With PBEsol, we obtain for a (110) slab of monoclinic W2Sc2C3 in C2/m (thickness t = 9.1 Å) a density of states N(E) averaged over approximately EF ± 0.2 eV of 0.595 states/eV per atom.
With r²SCAN, we obtain for a phosphorus atom occupying a tellurium lattice site (PTe) (site 2 of 5) in monoclinic SnGe7Se3Te5 in Pm (site fraction 1/10) a unit-cell parameter a of 8.824 Å, a cell length b of 4.052 Å, a length of lattice vector c of 12.35 Å, an average nearest-neighbor distance at the 6-coordinate dopant site of 2.826 Å and an atomic volume change ΔΩ/Ω0 of -3.223 %.
Calculations on orthorhombic NiV in Cmmm with r²SCAN yield a density of states N(E) averaged over approximately EF ± 0.4 eV of 0.900 states/eV per atom.
Calculations on rhombohedral Al4Cu2Ti in R3m with PBEsol (remark: without LO-TO splitting) yield a highest optical phonon frequency at Γ of 337 cm-1.
With SevenNet-l3i5 (machine-learned potential), we obtain for an iodine atom occupying a tellurium lattice site (ITe) in tetragonal Nb5Te4 in I4/m (site fraction 1/12) (remark: doubtful: it relaxed to a cell whose proportions differ from the given one's by over 8%) a substitution energy E_sub of 0.9 eV.
With PBEsol, we obtain for a nitrogen atom occupying an oxygen lattice site (NO) (next to 2 Sb and 1 Sc) in monoclinic ScSbO4 in C2/c (site fraction 1/16) a substitution energy E_sub of 4.8 eV.
With r2SCAN+D3(BJ), we obtain for an aluminum atom occupying an indium lattice site (AlIn) (site 1 of 2) in rhombohedral In3Te4 in R-3m (site fraction 1/12) a substitution energy E_sub of 0.2 eV.
Calculations on a (110) slab of monoclinic CaRb2Br4 in C2/m (thickness t = 8.2 Å) with PET-MAD-S 1.6 (machine-learned potential) yield a specific surface energy of 0.2 J/m².